Q: What does hybrid DFT (HSE06) give for Y on Hf's site next to interstitial Li in monoclinic HfO2 (P21/c) (charge +1, spin 1/2, about C1 symmetry, nucleus: Hf with 7 O at 2.03 to 2.23 Å, 2.23 Å from the atom with the most spin) (remark: a lower, rearranged state exists; the isotropic part lacks core polarization)?
A: The principal component of A(¹⁷⁷Hf) with the smallest absolute value is -13.0 MHz, the intermediate-magnitude principal value of the ¹⁷⁷Hf hyperfine tensor is -13.8 MHz and the ¹⁷⁷Hf A-tensor eigenvalue of largest magnitude is -15.3 MHz.